DFT results

Formula; Symmetry; Case; Theory; Remark; Isotropic HFCC for lanthanum-139 [MHz]; Axial component T of the ¹³⁹La A-tensor (A∥ = a_iso + 2T) [MHz]
HfO₂; Pca2₁; pair made of a Zr-on-Hf substitution and a La-on-Hf substitution, charge 0, spin 1/2, about C1 symmetry, nucleus: La with 8 O at 2.29 to 2.97 Å, part of the defect, 2.32 Å from the atom with the most spin; HSE06; "a lower, rearranged state exists; the electron may be partly the host's own; the isotropic part lacks core polarization"; 120; 50.3
A-type La₂O₃; -; pair made of H in an interstitial position and a N-on-O substitution, charge -1, spin 1/2, on the O site with 6 La at a mean 2.73 Å, about C3v symmetry, nucleus: La with 7 O at 2.30 to 2.78 Å, 4.6 Å from the atom with the most spin, mean of 3 alike; HSE06; "hardly checked against measurements for such a metal; this charge is never the stable one; the orbital term is left out, and may be large; the isotropic part lacks core polarization"; 16.6; -0.30
alpha-Al₂O₃; R3̄c; pair made of a La-on-Al substitution and a C-on-Al substitution, charge +2, spin 1/2, about C1 symmetry, nucleus: La with 11 O at 2.14 to 3.05 Å, part of the defect, 2.14 Å from the atom with the most spin; r2SCAN on HSE06 geometries; the isotropic part lacks core polarization; 97.5; 76.9
ordered Hf₀.₅Zr₀.₅O₂; Pc; pair made of a W-on-Hf substitution and a La-on-Zr substitution, polar orthorhombic phase, Hf and Zr in alternate (001) planes, charge -1, spin 1, about C1 symmetry, nucleus: La with 8 O at 2.24 to 2.90 Å, part of the defect, 3.76 Å from the atom with the most spin; DD-PBE0 on HSE06 geometries; "hardly checked against measurements for such a metal; the isotropic part lacks core polarization"; -0.47; -0.60